BSE on r2SCAN gives rubidium iodate (No. 160) an O K-edge XLD of 1.169 Mb and a BSE depth of the lowest-energy O K-edge XAS peak below the CBM of 1.9 eV.